r2SCAN on r2SCAN+rVV10 geometries run on amorphous phase of ZrO2, reaction Zr-O + NH3 → Zr-NH2 + H-O of one molecule with one Zr-O bond, minimum over the sampled bonds of this type (remark: the same calculation in r2SCAN+rVV10 missed its lab check on reaction energies; a learned potential made the glass; the search is unsure in glasses with a metal; the attacked bond doesn't fully break) finished: reaction energy (from the free gas and the empty glass, negative if favourable) = 0.17 eV
r2SCAN+rVV10//rev-vdW-DF2 run on SiHF adsorbed on Si-terminated Mo3Si(110) (remark: the same calculation in rev-vdW-DF2 missed its lab check; some starts fell apart, so it may be short-lived) finished: formation energy (against HF(g), SiH4(g) and H2(g)) = -2.14 eV